Relaxed structures from a DFT study of these cases:
- the reaction Zr(CF3COO)* + F* + CF3COOH(g) → Zr(CF3COO)2* + HF(g) at a top Zr atom (originally bonded to 6 F; already out on the surface, 6.4 Å from its lattice site) on fluorinated monoclinic ZrO2(-111), with 18.0 F per nm²
- the reaction Zr(CF3COO)2* + 2 F* → Zr vacancy + ZrF2(CF3COO)2(g) at a top Zr atom (originally bonded to 6 F; already out on the surface, 6.4 Å from its lattice site) on fluorinated monoclinic ZrO2(-111), with 18.0 F per nm²
- the reaction Zr* + 4 F* → Zr vacancy + ZrF4(g) at a top Zr atom (originally bonded to 6 F; already out on the surface, 6.4 Å from its lattice site) on fluorinated monoclinic ZrO2(-111), with 18.0 F per nm²
- the reaction Zr* + 4 F* + 2 CF3COOH(g) → Zr vacancy + ZrF2(CF3COO)2(g) + 2 HF(g) at a top Zr atom (originally bonded to 6 F; already out on the surface, 6.4 Å from its lattice site) on fluorinated monoclinic ZrO2(-111), with 18.0 F per nm²
- a top Zr atom (originally bonded to 6 F; already out on the surface, 6.4 Å from its lattice site) carrying 1 CF3COO (the surface has 1 F fewer) on fluorinated monoclinic ZrO2(-111), with 18.0 F per nm²
- a top Zr atom (originally bonded to 6 F; already out on the surface, 6.4 Å from its lattice site) carrying 2 CF3COO (the surface has 2 F fewer) on fluorinated monoclinic ZrO2(-111), with 18.0 F per nm²

They can include metastable forms and reference structures, such as a clean host or a free molecule. Learned potentials proposed many of the starting structures, and made any amorphous part.

A slab (C4F52O52Zr36), relaxed in r2SCAN+rVV10 with the first 48 atoms held:
144
Lattice="11.9703 0 0 -4.9808 11.1149 0 0 0 30" pbc="T T F"
F 9.416 1.998 6.005
F 3.769 5.708 6.004
F -1.879 9.416 6
F 6.556 1.361 6.582
F 0.907 5.067 6.582
F 7.224 8.771 6.582
F 2.499 2.951 6.812
F 8.819 6.657 6.812
F 3.168 10.36 6.813
F -0.054 2.424 6.918
F 6.268 6.127 6.92
F 0.618 9.832 6.919
F 1.662 0.015 7.116
F 7.983 3.722 7.116
F 2.332 7.427 7.116
F 10.669 0.321 7.457
F 5.018 4.027 7.457
F -0.633 7.733 7.457
Zr 9.733 2.516 7.792
Zr 4.082 6.221 7.793
Zr -1.568 9.925 7.79
O 4.276 0.652 7.855
O -1.375 4.358 7.854
O 4.945 8.062 7.856
Zr 6.382 0.217 8.083
Zr 0.73 3.923 8.081
Zr 7.05 7.628 8.082
Zr 3.832 2.529 8.253
Zr -1.818 6.235 8.253
Zr 4.502 9.94 8.254
F 8.421 0.907 8.529
F 2.77 4.612 8.528
F -2.88 8.319 8.529
Zr 0.496 0.382 8.725
Zr 6.815 4.087 8.724
Zr 1.165 7.793 8.724
F 1.828 2.098 8.913
F 8.149 5.802 8.914
F 2.499 9.507 8.915
O 5.924 2.207 8.965
O 0.273 5.912 8.964
O 6.593 9.617 8.966
O -0.662 2.122 9.224
O 5.658 5.827 9.225
O 0.008 9.533 9.225
O 8.57 3.279 9.473
O 2.92 6.984 9.473
O -2.73 10.69 9.473
O 3.835 2.945 10.212
O -1.808 6.636 10.208
O 4.531 10.402 10.185
O 6.657 0.242 10.527
O 1.011 3.927 10.547
O 7.325 7.642 10.527
O 0.23 0.305 10.824
O 6.543 4.005 10.821
O 0.895 7.696 10.844
Zr 5.555 2.028 11.142
Zr 6.216 9.433 11.128
Zr -0.097 5.729 11.158
O 4.259 0.453 11.323
Zr -0.269 2.352 11.297
Zr 6.024 6.078 11.349
O 4.9 7.876 11.268
Zr 0.387 9.769 11.345
O -1.39 4.155 11.363
Zr 8.601 3.551 11.504
Zr 2.957 7.247 11.538
O -1.589 9.14 11.541
Zr -2.686 10.955 11.534
O 9.756 1.758 11.59
O 4.065 5.433 11.594
Zr 8.435 0.183 11.746
Zr 2.789 3.842 11.817
Zr -2.871 7.58 11.763
O 2.467 9.323 12.027
O 1.766 1.868 12.125
O 8.077 5.595 12.069
O 7.361 1.998 12.332
O -3.992 9.395 12.349
O 1.663 5.67 12.389
O 4.509 2.914 12.693
O -1.14 6.661 12.701
O 5.16 10.335 12.661
F -0.161 2.661 13.388
O 6.03 6.499 13.405
O 0.412 9.954 13.41
F 8.947 3.798 13.649
O 3.243 7.463 13.672
O -2.276 11.106 13.657
O 8.075 0.032 13.871
O -3.24 7.454 13.878
O 2.42 3.679 13.952
Zr 2.173 9.246 14.137
O 6.576 3.816 14.189
Zr 7.647 5.53 14.164
O 0.175 0.118 14.313
Zr 1.523 1.666 14.265
F 5.642 1.219 14.406
F -0.018 5.205 14.527
F 0.804 7.509 14.47
F 6.21 8.856 14.62
Zr -3.594 9.464 14.635
Zr 5.18 10.884 14.617
Zr 4.623 3.393 14.679
Zr 2.051 5.662 14.672
Zr -1.288 6.951 14.7
O 9.761 1.722 14.84
Zr 7.652 2.047 14.764
O 4.134 5.284 15.023
O -1.524 8.915 15.081
Zr 4.86 7.195 15.235
Zr -0.698 10.773 15.197
F 3.374 1.821 15.369
F 3.956 9.326 15.399
F 9.302 5.625 15.451
F 6.636 6.145 15.826
F 1.136 9.78 15.797
F 0.391 2.329 15.907
F 2.8 7.15 16.013
F -2.847 10.969 15.959
F 5.711 2.833 16.249
F 7.638 0.882 16.297
F 8.542 3.287 16.272
F 8.019 8.616 16.308
F 1.743 4.795 16.368
F 10.585 0.258 16.651
Zr 10.412 2.39 16.704
O -0.565 6.516 16.733
F 4.515 0.119 17.01
F 5.143 7.727 17.025
O -1.017 4.358 17.117
C -0.51 5.472 17.412
O -0.372 1.847 18.528
O 9.421 2.06 18.579
C 0.167 5.583 18.8
F 1.056 6.562 18.823
F 0.752 4.441 19.139
C 10.524 1.818 19.169
F -0.8 5.848 19.696
C 10.543 1.511 20.677
F 11.154 0.345 20.885
F 9.314 1.455 21.171
F -0.746 2.474 21.306

A slab (C4F52O52Zr36), relaxed in r2SCAN+rVV10 with the first 48 atoms held:
144
Lattice="11.9703 0 0 -4.9808 11.1149 0 0 0 30" pbc="T T F"
F 9.416 1.998 6.005
F 3.769 5.708 6.004
F -1.879 9.416 6
F 6.556 1.361 6.582
F 0.907 5.067 6.582
F 7.224 8.771 6.582
F 2.499 2.951 6.812
F 8.819 6.657 6.812
F 3.168 10.36 6.813
F -0.054 2.424 6.918
F 6.268 6.127 6.92
F 0.618 9.832 6.919
F 1.662 0.015 7.116
F 7.983 3.722 7.116
F 2.332 7.427 7.116
F 10.669 0.321 7.457
F 5.018 4.027 7.457
F -0.633 7.733 7.457
Zr 9.733 2.516 7.792
Zr 4.082 6.221 7.793
Zr -1.568 9.925 7.79
O 4.276 0.652 7.855
O -1.375 4.358 7.854
O 4.945 8.062 7.856
Zr 6.382 0.217 8.083
Zr 0.73 3.923 8.081
Zr 7.05 7.628 8.082
Zr 3.832 2.529 8.253
Zr -1.818 6.235 8.253
Zr 4.502 9.94 8.254
F 8.421 0.907 8.529
F 2.77 4.612 8.528
F -2.88 8.319 8.529
Zr 0.496 0.382 8.725
Zr 6.815 4.087 8.724
Zr 1.165 7.793 8.724
F 1.828 2.098 8.913
F 8.149 5.802 8.914
F 2.499 9.507 8.915
O 5.924 2.207 8.965
O 0.273 5.912 8.964
O 6.593 9.617 8.966
O -0.662 2.122 9.224
O 5.658 5.827 9.225
O 0.008 9.533 9.225
O 8.57 3.279 9.473
O 2.92 6.984 9.473
O -2.73 10.69 9.473
O 3.829 2.964 10.223
O -1.8 6.644 10.2
O 4.528 10.399 10.197
O 6.641 0.251 10.506
O 1.008 3.908 10.537
O 7.342 7.653 10.518
O 0.227 0.295 10.833
O 6.548 4.004 10.833
O 0.889 7.711 10.835
Zr 5.523 2.043 11.137
Zr -0.066 5.714 11.141
Zr 6.216 9.424 11.131
O 4.922 7.868 11.23
O 4.238 0.469 11.325
Zr -0.259 2.346 11.298
Zr 6.028 6.068 11.31
Zr 0.381 9.788 11.343
O -1.376 4.142 11.37
Zr 8.625 3.548 11.534
Zr 2.944 7.231 11.52
Zr -2.693 10.974 11.55
O 9.735 1.733 11.602
O 4.083 5.435 11.57
O -1.579 9.151 11.575
Zr 8.425 0.162 11.744
Zr -2.859 7.574 11.748
Zr 2.783 3.866 11.865
O 8.095 5.61 12.044
O 2.426 9.356 12.019
O 1.768 1.888 12.119
O 7.293 1.961 12.324
O 1.7 5.668 12.292
O -3.985 9.377 12.369
O -1.156 6.632 12.67
O 5.151 10.308 12.697
O 4.524 2.944 12.762
F -0.263 2.49 13.398
O 6.025 6.365 13.392
O 0.457 10.118 13.436
O 3.453 7.659 13.534
O 8.785 3.697 13.658
O -2.296 11.041 13.689
O -3.227 7.408 13.889
O 8.116 0.07 13.958
O 2.366 3.674 14.033
Zr 7.778 5.443 14.121
F 0.879 7.516 14.07
Zr 2.189 9.247 14.134
O 0.204 0.027 14.342
Zr 1.472 1.672 14.327
F -0.013 5.026 14.309
Zr 7.759 2.154 14.521
F 6.265 8.776 14.541
O 6.486 3.862 14.58
Zr -1.172 6.896 14.646
Zr -3.535 9.411 14.586
F 5.699 1.376 14.727
Zr 5.262 10.809 14.663
Zr 4.53 3.401 14.776
Zr 4.815 7.142 14.908
F 9.805 1.634 15.001
O 4 5.326 14.982
Zr 1.82 5.495 15.108
O -1.477 8.848 15.053
Zr -0.686 10.744 15.198
F 3.374 1.733 15.366
F 9.454 5.557 15.446
F 3.975 9.29 15.39
F 6.811 6.35 15.767
F 2.685 7.245 15.847
F 1.164 9.736 15.813
F 0.685 2.279 15.945
F -2.802 10.77 16.026
F 0.161 6.504 16.181
F 7.678 2.161 16.432
F 7.97 8.488 16.374
F 1.992 4.53 16.701
O 5.862 10.55 16.689
O 4.997 3.437 16.879
F 5.094 7.626 16.911
F 4.563 0.096 17.011
C 5.66 4.004 17.783
O 5.972 5.209 17.832
Zr 6.914 7.199 17.923
C 6.314 10.402 17.853
F 8.67 6.493 17.963
F 10.732 1.57 18.201
O 6.658 9.34 18.398
C 11.468 0.579 18.695
F 0.786 0.933 18.663
F 5.934 1.847 18.773
C 6.096 3.14 18.994
F 7.377 3.383 19.281
F 6.514 7.09 19.754
F 11.112 0.363 19.958
F 5.349 3.496 20.05

A slab (C4F52O52Zr36), relaxed in r2SCAN+rVV10 with the first 48 atoms held:
144
Lattice="11.9703 0 0 -4.9808 11.1149 0 0 0 30" pbc="T T F"
F 9.416 1.998 6.005
F 3.769 5.708 6.004
F -1.879 9.416 6
F 6.556 1.361 6.582
F 0.907 5.067 6.582
F 7.224 8.771 6.582
F 2.499 2.951 6.812
F 8.819 6.657 6.812
F 3.168 10.36 6.813
F -0.054 2.424 6.918
F 6.268 6.127 6.92
F 0.618 9.832 6.919
F 1.662 0.015 7.116
F 7.983 3.722 7.116
F 2.332 7.427 7.116
F 10.669 0.321 7.457
F 5.018 4.027 7.457
F -0.633 7.733 7.457
Zr 9.733 2.516 7.792
Zr 4.082 6.221 7.793
Zr -1.568 9.925 7.79
O 4.276 0.652 7.855
O -1.375 4.358 7.854
O 4.945 8.062 7.856
Zr 6.382 0.217 8.083
Zr 0.73 3.923 8.081
Zr 7.05 7.628 8.082
Zr 3.832 2.529 8.253
Zr -1.818 6.235 8.253
Zr 4.502 9.94 8.254
F 8.421 0.907 8.529
F 2.77 4.612 8.528
F -2.88 8.319 8.529
Zr 0.496 0.382 8.725
Zr 6.815 4.087 8.724
Zr 1.165 7.793 8.724
F 1.828 2.098 8.913
F 8.149 5.802 8.914
F 2.499 9.507 8.915
O 5.924 2.207 8.965
O 0.273 5.912 8.964
O 6.593 9.617 8.966
O -0.662 2.122 9.224
O 5.658 5.827 9.225
O 0.008 9.533 9.225
O 8.57 3.279 9.473
O 2.92 6.984 9.473
O -2.73 10.69 9.473
O 3.833 2.965 10.222
O -1.8 6.65 10.199
O 4.528 10.404 10.197
O 6.645 0.249 10.511
O 1.01 3.909 10.534
O 7.34 7.657 10.526
O 0.23 0.297 10.836
O 6.549 4.004 10.833
O 0.889 7.714 10.835
Zr 5.531 2.04 11.135
Zr -0.068 5.715 11.138
O 4.915 7.864 11.225
Zr 6.204 9.433 11.15
O 4.239 0.471 11.325
Zr -0.254 2.347 11.298
Zr 6.026 6.073 11.306
Zr 0.385 9.792 11.342
O -1.376 4.144 11.359
Zr 8.629 3.543 11.526
Zr 2.941 7.231 11.517
O 9.744 1.733 11.612
O 4.085 5.435 11.577
O -1.575 9.153 11.573
Zr -2.692 10.975 11.551
Zr -2.859 7.583 11.747
Zr 8.445 0.154 11.759
Zr 2.784 3.868 11.86
O 8.097 5.612 12.03
O 2.427 9.354 12.025
O 1.775 1.892 12.121
O 7.3 1.962 12.325
O 1.695 5.668 12.288
O -3.977 9.379 12.377
O -1.16 6.631 12.673
O 5.134 10.275 12.701
O 4.526 2.941 12.763
F -0.25 2.53 13.393
O 6.037 6.393 13.397
O 0.458 10.126 13.437
O 3.424 7.627 13.541
O 8.794 3.707 13.649
O -2.289 11.037 13.694
O -3.23 7.413 13.895
O 8.111 0.084 13.98
O 2.387 3.695 14.029
Zr 7.795 5.441 14.091
F 0.879 7.524 14.08
Zr 2.196 9.258 14.133
O 0.216 0.048 14.288
Zr 1.471 1.681 14.325
F -0.004 5.039 14.318
Zr 7.755 2.164 14.515
O 6.484 3.873 14.544
Zr -1.168 6.9 14.647
F 6.309 8.78 14.587
Zr -3.549 9.427 14.592
F 5.696 1.388 14.739
Zr 5.272 10.864 14.727
Zr 4.53 3.409 14.762
Zr 4.815 7.17 14.894
F 9.795 1.697 14.998
O 4.027 5.341 15.003
Zr 1.837 5.52 15.097
O -1.486 8.848 15.059
Zr -0.688 10.743 15.19
F 3.372 1.742 15.371
F 3.989 9.263 15.35
F 9.439 5.579 15.471
F 6.828 6.275 15.787
F 1.162 9.736 15.811
F 0.683 2.309 15.929
F 2.701 7.248 15.877
F -2.82 10.752 16.028
F 0.161 6.518 16.185
F 7.664 2.221 16.43
F 7.991 8.39 16.447
F 5.791 10.582 16.553
F 2 4.549 16.689
O 5.047 3.462 16.887
F 5.182 7.637 16.912
F 4.547 0.085 17.01
C 5.724 3.943 17.815
Zr 7.021 7.061 17.799
O 6.101 5.135 17.94
F 8.712 6.335 18.196
F 5.891 1.745 18.732
O 7.092 8.946 18.922
C 6.112 3.018 18.999
F 7.398 3.192 19.308
O 6.024 7.224 19.742
C 6.371 8.439 19.823
F 5.371 3.377 20.06
F 4.547 9.38 20.95
C 5.877 9.283 21.012
F 6.405 10.497 20.987
F 6.211 8.68 22.155
